First-principles data

HSE06 run on disilicon dinitride oxide [Cmc2_1], complex of phosphorus on the silicon site and fluorine on the oxygen site (P(Si)–F(O)) (remark: some electrons of F_O–P_Si(-4) may be the host's own; F_O–P_Si(-4) may not be converged; some electrons of P_Si(-3) may be the host's own) finished: complex binding energy ((F(O)–P(Si))^{4-} from F(O)^{-} + P(Si)^{3-}, energy cost of separating the pair) = 1.11 eV
r²SCAN run on ZrCu2Te2Se(40-1) slab [C2/m], top layer Te, then Cu and Te finished: vertical relaxation of surface tellurium (negative towards the centre of the slab) = 0.05 angstrom
r2SCAN with HSE06 band edges run on calcium selenogallate [Fddd], gallium-on-calcium antisite defect (Ga(Ca)), site 8a at 0.12 0.12 0.12, in the growth that favours it most finished: defect formation energy E^f for a mid-gap Fermi level = 1.11 eV
r2SCAN with HSE06 band edges run on calcium pyrovanadate [C2/m], fluorine on the oxygen site (F(O)), site 4i at 0.39 0 0.71 (remark: further charges may be stable) finished: E_ZPL (hole capture, initial charge 0) = 3.10 eV, reorganization energy for hole capture by the q = 0 defect = 0.96 eV, ⟨ħω⟩ (h⁺ capture, initial q = 0) = 89 meV, lower limit of the Huang-Rhys parameter for hole capture at q = 0 = 10.9, classical barrier ΔEb for non-radiative hole capture in the 0 charge state = 1.18 eV, luminescence band maximum for radiative capture of a hole by the defect with charge 0 = 2.13 eV